{"compound": "amorphous Al2O3 with 7.2 F per nm²", "system": "etch step HCl(g) → Cl (on 1 Al) + H (on 1 O), with the surface's O-Al and O-Al parted (HCl splitting its H-Cl bond, starting over Al and O), 1.11 nm² cell", "method": "RPBE//r2SCAN+rVV10", "remark": "not checked against measurements; one patch of a glass that a learned potential made; other bonds change too; the surface is metastable, as it has a lower form", "energy of the same dissociation (from the separated reactants to its lowest product found, which may be bonded otherwise than in the equation) [eV]": -0.50}